With r²SCAN, we obtain for FeNiZn2 (P4/mmm) a Fe 3d electron count per atom (filled states) of 6.9, an iron 3d band centre (filled states only, Fermi level at zero) of -2.72 eV, a Ni 3d electron count per atom (filled states) of 9.1, a nickel 3d band centre (filled states only, Fermi level at zero) of -1.76 eV, a Zn 3d electron count per atom (filled states) of 10 and a zinc 3d band centre (filled states only, Fermi level at zero) of -7.53 eV.